r2SCAN predicts that triclinic Ga3V2 [P-1] has a DOS within ~0.2 eV of EF of 0.372 states/eV per atom.

r2SCAN predicts that monoclinic BGeSi2 [C2/m] (on the lattice of Si2CGe) (remark: doubtful: a label or description may not fit the structure that was computed) has a DOS within ~0.2 eV of EF of 0.397 states/eV per atom.

AM05+SOC gives monoclinic CoFe3Pt2 [C2/m] a DOS within ~0.2 eV of EF of 0.961 states/eV per atom, a largest atomic spin magnetic moment of 2.694 μ_B and a largest magnitude of the atomic orbital moment μL of 0.078 μ_B.

PBEsol gives A15 Nb3Sb (+2% uniaxial strain along [001], other dimensions held) a DOS within ~0.2 eV of EF of 0.580 states/eV per atom, an energy relative to the unstrained structure of 6.704 meV per atom and an axial stress under uniaxial loading (tensile positive) of 6.351 GPa.

LAK predicts that monoclinic CoFeNiPd [P2/m] (+1% biaxial strain in the (001) plane, other dimensions held) has a DOS within ~0.2 eV of EF of 0.554 states/eV per atom, a mean Fermi velocity ⟨vF⟩ of 4.297 10⁵ m/s, a near-EF spin polarization of -54.54 % and a largest atomic spin magnetic moment of 3.156 μ_B.

PBEsol+SOC gives cubic Os2Sc [Fd-3m] (on the lattice of NpOs2) a DOS within ~0.2 eV of EF of 0.966 states/eV per atom.

GFN1-xTB (tight binding) gives monoclinic Mo2S3 [P2_1/m] (+2.25% biaxial strain in the (001) plane) (remark: doubtful: it relaxed to a cell whose proportions differ from the given one's by over 8%) a DOS within ~0.2 eV of EF of 0.280 states/eV per atom, an energy relative to the unstrained structure of 8.564 meV per atom and an average in-plane stress (tensile positive) of 3.122 GPa.

r2SCAN gives AlB2-type B2Hf (+3% uniaxial strain along [0001]) a DOS within ~0.2 eV of EF of 0.097 states/eV per atom, an energy relative to the unstrained structure of 11.32 meV per atom and an axial stress under uniaxial loading (tensile positive) of 12.25 GPa.

r2SCAN gives hexagonal AsPSc2 [P6_3/mmc] a DOS within ~0.2 eV of EF of 0.133 states/eV per atom, a Voigt–Reuss–Hill shear modulus of 65.60 GPa, an E_Hill of 160.5 GPa, a C11 of 168.9 GPa, a C12 of 53.93 GPa and a C13 of 59.17 GPa.

rev-vdW-DF2 predicts that orthorhombic GeS [Pmma] has a DOS within ~0.2 eV of EF of 0.082 states/eV per atom.

r²SCAN+D3(BJ) gives tetragonal O [I4/mmm] a DOS within ~0.2 eV of EF of 0.379 states/eV per atom and a mean Fermi velocity ⟨vF⟩ of 5.712 10⁵ m/s.

rSCAN gives Mn2CoSi [F-43m] a DOS within ~0.2 eV of EF of 0.913 states/eV per atom, a mean Fermi velocity ⟨vF⟩ of 2.892 10⁵ m/s, a near-EF spin polarization of -57.94 % and a largest atomic spin magnetic moment of 3.501 μ_B.